DFT results

HfPtS₄ (P3̄m1), +2% biaxial strain parallel to (0001), zero out-of-plane strain; optB88-vdW; wavenumber of the lowest-lying optical phonon at the Brillouin zone centre (negative if imaginary) 27.51 cm-1
CaAl₂S₄ (calcium thioaluminate) (R3̄m); rVV10; mean atomic volume 22.6 Å^3/atom